First-principles data

Within r2SCAN with hybrid band edges, amorphous GaLaO3 on GaN (remark: a learned potential made the glass) is found to have a hole barrier of 0.878 eV. a-ZrO<sub>2</sub> covered by NiPt was studied in r2SCAN with HSE06 band edges (remark: a learned potential made the glass; doubtful), where its hole barrier equals 3.08 eV. a-HfO<sub>2</sub> covered by BaSi was studied in r2SCAN with HSE06 band edges (remark: a learned potential made the glass; doubtful), where its hole barrier equals 4.54 eV. a body-centered tetragonal In (101)/orthorhombic CsPbBr<sub>3</sub> (010) stack was studied in r2SCAN+rVV10 with HSE06 band edges (remark: this method failed a lab check: a barrier's change between two metals on one substrate), where its hole barrier equals 1.42 eV. Within r2SCAN with HSE06 band edges, Al3Ba on amorphous SiO2 (remark: a learned potential made the glass; doubtful) is found to have a hole barrier of 6.27 eV. Within r2SCAN with HSE06 band edges, a-Al<sub>2</sub>O<sub>3</sub> covered by V<sub>3</sub>Ta (remark: a learned potential made the glass; doubtful) is found to have a hole barrier of 4.57 eV. a-Zr<sub>0.6</sub>Si<sub>0.4</sub>O<sub>2</sub> on top of GaN was studied in r2SCAN with hybrid band edges (remark: a learned potential made the glass), where its hole barrier equals 1.50 eV. Within r2SCAN with HSE06 band edges, a-HfO<sub>2</sub> covered by LaRh (remark: a learned potential made the glass; doubtful) is found to have a hole barrier of 4.44 eV. Within r2SCAN with HSE06 band edges, Pt3Si on amorphous HfSiO4 (remark: a learned potential made the glass; doubtful) is found to have a hole barrier of 3.63 eV. Within r2SCAN with hybrid band edges, a-Al<sub>0.7</sub>Si<sub>0.3</sub>N<sub>1.1</sub> on top of 4H-SiC (remark: a learned potential made the glass) is found to have a hole barrier of 0.185 eV. CoPt on amorphous ZrO2 was studied in r2SCAN with HSE06 band edges (remark: a learned potential made the glass; doubtful), where its hole barrier equals 3.10 eV. Within r2SCAN with hybrid band edges, amorphous Hf0.8La0.2O1.38N0.35 on GaN (remark: a learned potential made the glass) is found to have a hole barrier of 0.0220 eV. a-Al<sub>2</sub>O<sub>3</sub> covered by Ir<sub>3</sub>Zr was studied in r2SCAN with HSE06 band edges (remark: a learned potential made the glass; doubtful), where its hole barrier equals 4.02 eV. Within r2SCAN with HSE06 band edges, a-ZrO<sub>2</sub> covered by AuW (remark: a learned potential made the glass; doubtful) is found to have a hole barrier of 3.48 eV. a-Al<sub>2</sub>O<sub>3</sub> covered by Au<sub>3</sub>Pt was studied in r2SCAN with HSE06 band edges (remark: a learned potential made the glass; doubtful), where its hole barrier equals 3.17 eV. a-BeTiO<sub>3</sub> on top of GaN was studied in r2SCAN with hybrid band edges (remark: a learned potential made the glass), where its hole barrier equals 1.14 eV.